DFT results

* NbCu$_3$Te$_2$S$_2$ [Cmm2]: r2SCAN strongest infrared line wavenumber 418 1/cm, infrared intensity I$_{IR}$ of the strongest IR-active phonon 180 km/mol, sum of infrared (IR) band intensities 374 km/mol, highest polar longitudinal optical phonon frequency 426 1/cm
* Al$_4$SiO$_8$ [C2/m]: r2SCAN strongest infrared line wavenumber 682 1/cm, infrared intensity I$_{IR}$ of the strongest IR-active phonon 2135 km/mol, sum of infrared (IR) band intensities 10509 km/mol, highest polar longitudinal optical phonon frequency 994 1/cm
* Sc$_2$YN$_3$ [Immm]: r2SCAN strongest infrared line wavenumber 226 1/cm, infrared intensity I$_{IR}$ of the strongest IR-active phonon 4237 km/mol, sum of infrared (IR) band intensities 14118 km/mol, highest polar longitudinal optical phonon frequency 631 1/cm
* SnBi$_2$SrO$_6$ [R3]: r2SCAN strongest infrared line wavenumber 270 1/cm, infrared intensity I$_{IR}$ of the strongest IR-active phonon 2103 km/mol, sum of infrared (IR) band intensities 9518 km/mol, highest polar longitudinal optical phonon frequency 594 1/cm
* Ba3AgNb2O9 [C2/m]: r²SCAN and HSE06 strongest infrared line wavenumber 523 1/cm, infrared intensity I$_{IR}$ of the strongest IR-active phonon 3311 km/mol, sum of infrared (IR) band intensities 22403 km/mol, highest polar longitudinal optical phonon frequency 812 1/cm
* Y$_5$Lu$_3$O$_{12}$ [P1]: r2SCAN strongest infrared line wavenumber 287 1/cm, infrared intensity I$_{IR}$ of the strongest IR-active phonon 2001 km/mol, sum of infrared (IR) band intensities 16026 km/mol, highest polar longitudinal optical phonon frequency 622 1/cm
* AlInAg$_2$Se$_4$ [I-4]: r²SCAN+rVV10 and r²SCAN strongest infrared line wavenumber 353 1/cm, infrared intensity I$_{IR}$ of the strongest IR-active phonon 652 km/mol, sum of infrared (IR) band intensities 1585 km/mol, highest polar longitudinal optical phonon frequency 369 1/cm
* CuCaO$_2$ [Cmmm]: PBEsol+U strongest infrared line wavenumber 483 1/cm, infrared intensity I$_{IR}$ of the strongest IR-active phonon 672 km/mol, sum of infrared (IR) band intensities 2511 km/mol, highest polar longitudinal optical phonon frequency 589 1/cm
* NaPrSe$_2$O$_8$ [P-1]: r2SCAN strongest infrared line wavenumber 855 1/cm, infrared intensity I$_{IR}$ of the strongest IR-active phonon 633 km/mol, sum of infrared (IR) band intensities 5579 km/mol, highest polar longitudinal optical phonon frequency 955 1/cm
* orthorhombic zinc germanium nitride [Pna2$_1$]: r2SCAN strongest infrared line wavenumber 606 1/cm, infrared intensity I$_{IR}$ of the strongest IR-active phonon 579 km/mol, sum of infrared (IR) band intensities 3468 km/mol, highest polar longitudinal optical phonon frequency 822 1/cm
* CuBiCaS$_3$ [P2$_1$/m]: r2SCAN strongest infrared line wavenumber 145 1/cm, infrared intensity I$_{IR}$ of the strongest IR-active phonon 802 km/mol, sum of infrared (IR) band intensities 3432 km/mol, highest polar longitudinal optical phonon frequency 289 1/cm
* TiYF$_6$ [Immm]: r²SCAN+U and HSE06 strongest infrared line wavenumber 490 1/cm, infrared intensity I$_{IR}$ of the strongest IR-active phonon 941 km/mol, sum of infrared (IR) band intensities 3456 km/mol, highest polar longitudinal optical phonon frequency 655 1/cm